DFT results

Calculations on C diffusion along the Σ13 (431)[-111] symmetric tilt grain boundary in fcc Cu with r²SCAN (remark: this method missed its lab check) yield a segregation energy from its most stable site in bulk Cu (negative if bound) of -0.86 eV.
Calculations on Mn diffusion along the coincidence interface of Cu(111) with Ta-terminated WC-type TaN(0001) (4:3 heterointerface supercell, azimuthal angle 30°, misfit strain of -0.6% and -0.6% accommodated in TaN) with r²SCAN (remark: this method missed its lab check; an idealized interface) yield a segregation energy from its most stable site in bulk Cu (negative if bound) of -0.02 eV.